compound; system; functional; remark; mean displacement of the anion sublattice relative to the cation sublattice [angstrom]; path-averaged effective charge of an anion [e]
cation-codoped polar orthorhombic HfO₂ containing Al (3.12% of cation sites) and V (3.12% of cation sites); zero stress, one Hf₃₀AlVO₆₄ SQS supercell, coherent switching path through the t-phase; r2SCAN+rVV10; the tetragonal structure is distorted; 0.513; -1.93
HfO₂ (orthorhombic, Pca21, polar) with 1.56% of the anions replaced by N and 1.56% by F; zero stress, Hf₃₂O₆₂NF supercell, homogeneous switching via Pbcm with O atoms crossing the cation planes; r2SCAN+rVV10; -; 0.694; -2.01